Computed values

## cubic Ba₂TbReO₆ (Fm3̄m, #225)
r2SCAN results
ħω_p: 1.67 eV
root mean square (RMS) electron velocity on the Fermi surface: 2.00 ×10⁵ m/s
ρ·λ: 36.3 ×10⁻¹⁶ Ω m²

## trigonal indium(III) telluride (P3̄m1, #164)
r²SCAN+rVV10 results
band center ε_5p − EF of occupied Te states: -2.13 eV

## tetragonal Sr₄LaTe₅ (I4/mmm, #139)
r²SCAN+rVV10 results
L* value: 48
CIE 1976 a* coordinate: 1
b* coordinate in CIELAB colour space: -11
chroma C*: 11

## CaRuPtGe2 (I-4m2)
r2SCAN results
atomic volume: 18.1 Å3/atom

## tetragonal NH₄PdCl₃ (P4̄m2, #115)
r2SCAN results
distance to the convex hull: 12 meV/atom
cohesive energy: 3.13 eV/atom
crystal density: 3.15 g/cm3

## monoclinic AgScTe₂ (P2/m, #10)
r²SCAN+rVV10 results
atomic volume: 28.6 Å3/atom

## orthorhombic LaAtBr (Cmcm, #63)
HSE06 results
calculated band gap with SOC: 0.00 eV

## rhombohedral LiRuF₆ (R3̄, #148)
r2SCAN results
nearest-neighbour bond length d(Ru–F): 1.87 Å
nearest-neighbour bond length d(Li–F): 2.01 Å

## Ba8Zn (Fmmm)
r2SCAN results
nearest-neighbour bond length d(Ba–Zn): 3.54 Å
Ba–Ba nearest-neighbor distance: 3.81 Å

## orthorhombic RhIrB (Fdd2, #43)
r2SCAN results
Rh 4d orbital occupancy per atom: 8.2
band center ε_4d − EF of occupied Rh states: -2.71 eV
Ir 5d orbital occupancy per atom: 7.8
band center ε_5d − EF of occupied Ir states: -3.85 eV
B 2p orbital occupancy per atom: 2.5
band center ε_2p − EF of occupied B states: -5.09 eV

## Ca2BN2Cl (R-3m)
r2SCAN results
VB1–VB2 splitting: 0.38 eV

## orthorhombic Sc₃Pt₄Zn₄ (Immm, #71)
r2SCAN results
real part of the relative permittivity at 633 nm: -8.0
imaginary relative permittivity (2nk) at 633 nm: 20

## orthorhombic V(CN₂)F (Cmcm, #63)
r²SCAN+rVV10 results
mean Bader basin volume V_Bader of V: 8.8 Å3
mean Bader basin volume V_Bader of C: 5.0 Å3
mean Bader basin volume V_Bader of N: 13.5 Å3
mean Bader basin volume V_Bader of F: 12.4 Å3

## trigonal Ca₂Zn₆Sn (P3̄m1, #164)
r2SCAN results
intensity reflection coefficient at 450 nm: 64 %
intensity reflection coefficient at 550 nm: 71 %
intensity reflection coefficient at 633 nm: 75 %
intensity reflection coefficient at 650 nm: 75 %

## rhombohedral Y₃O₃Te (R3̄, #148)
r²SCAN shifted to the HSE06 gap results
real part of the refractive index at 589 nm with the electric field perpendicular to c: 2.81
nc(589 nm): 1.94

## cubic TiFeRuIr (F4̄3m, #216)
r2SCAN results
magnitude of the Fe spin magnetic moment with spin-orbit coupling: 3.47 Bohr magnetons
magnitude of the Ru spin magnetic moment with spin-orbit coupling: 0.77 Bohr magnetons
magnitude of the Ir spin magnetic moment with spin-orbit coupling: 0.49 Bohr magnetons
total spin mag. moment incl. SO coupling: 4.74 μB per formula unit

## hexagonal SmPtP (P6̄m2, #187)
r2SCAN results
unscreened Drude plasma energy: 3.87 eV
lowest principal unscreened plasma frequency: 3.68 eV
lowest plasmon excitation energy: 15.45 eV
solar energy absorption of an opaque layer: 55 %
luminous transmittance of a 10 nm thick film: 37 %
width of the hyperbolic region: 0.00 eV

## tetragonal ordered HgTe₀.₅S₀.₅ (I4̄2d, #122)
r²SCAN+rVV10 results
Hg 5d orbital occupancy per atom: 10
band center ε_5d − EF of occupied Hg states: -6.86 eV
Te 5s orbital occupancy per atom: 1.9
band center ε_5s − EF of occupied Te states: -11.19 eV
Te 5p orbital occupancy per atom: 4.8
band center ε_5p − EF of occupied Te states: -2.29 eV

## monoclinic Ba₃Ho₂Cu₂PtO₁₀ (C2/m, #12)
r²SCAN+U results
remark: 4f levels left out
calculated energy gap: 1.79 eV

## cubic ordered Hf₀.₂₅Ti₀.₇₅N (Pm3̄m, #221)
r2SCAN results
enthalpy of formation: -1.90 eV/atom

## monoclinic La₄GeAsS₂ (P2/m, #10)
r²SCAN+rVV10 results
remark: metallic, and in good metals electrons carry most of the heat
Pugh's ratio B/G: 1.70
speed of sound (longitudinal): 4.78 km s⁻¹
transverse elastic wave velocity vt: 2.74 km s⁻¹
mean sound velocity vm: 3.05 km s⁻¹
Debye characteristic temperature: 300 K
minimum lattice thermal conductivity: 0.62 W/(m·K)

## α-gallium oxide (R3̄c, #167)
HSE06 results
calculated smallest direct gap: 4.87 eV
calculated band gap with SOC: 4.63 eV
measured: smallest direct gap 5.3 eV (α (corundum)), band gap 5.1 eV (α, corundum)

## NaBaTbCl6 (P-31c)
HSE06 results
remark: 4f levels left out
calculated smallest direct gap: 6.76 eV

## orthorhombic Ba₂SmInS₅ (Cmc2₁, #36)
r²SCAN+rVV10 results
remark: 4f levels left out
distance to the convex hull: 7 meV/atom
crystal density: 4.80 g/cm3